RbAcVS$_{4}$ in P2$_{1}$/m
functional: r²SCAN+rVV10
principal component of the electric field gradient at the rubidium site: 1.54 ×10²¹ V/m²
asymmetry parameter η of the Rb EFG tensor: 0.12
Rb NQCC (absolute value): 4.96 MHz
highest ν$_{NQR}$(Rb): 2.49 MHz
principal component of the electric field gradient at the actinium site: 18.7 ×10²¹ V/m²
asymmetry parameter η of the Ac EFG tensor: 0.54

Tl$_{2}$Ag$_{2}$NpSe$_{4}$ in C2/m
functional: r²SCAN+rVV10
cell volume per atom: 26.2 A^3/atom

Sr$_{5}$PtAu in P2$_{1}$/m
functional: r2SCAN
mean Bader atomic volume of strontium: 32.7 Å³
mean Bader atomic volume of platinum: 54.0 Å³
mean Bader atomic volume of gold: 55.9 Å³

Ir$_{4}$PdAl$_{5}$ in P4/mmm
functional: r2SCAN
resistivity–mean free path product along the worst axis: 26.3 ×10⁻¹⁶ Ω m²

La3ScMg4 in P4/mmm
functional: r2SCAN
5d-projected electron count per La site in the occupied bands: 2.8
mean energy of the filled lanthanum 5d states measured from the Fermi level: -1.13 eV
4f-projected electron count per La site in the occupied bands: 0.1
mean energy of the filled lanthanum 4f states measured from the Fermi level: -0.66 eV
3d-projected electron count per Sc site in the occupied bands: 2.0
mean energy of the filled scandium 3d states measured from the Fermi level: -0.92 eV

FrTlCl$_{3}$ in R-3
functional: r²SCAN+rVV10
energy above the ground-state hull: 5 meV atom⁻¹
ρ$_{calc}$: 5.21 g/cm³
formation energy per atom including spin-orbit coupling: -1.578 eV atom⁻¹

SrCu$_{4}$S$_{3}$ in Cmcm
functional: r2SCAN
hole effective mass along a: 0.21 m₀
hole effective mass along [001]: 1.8 m₀
hole effective mass along b: 2.1 m₀

PtPTe in Pbcn
functional: r²SCAN+SOC
VB spin splitting: 0.00 meV
k-linear spin-splitting coefficient of the valence band: 0.00 eV Å
spin splitting of the conduction band: 0.00 meV
conduction-band spin-splitting coefficient α: 0.00 eV Å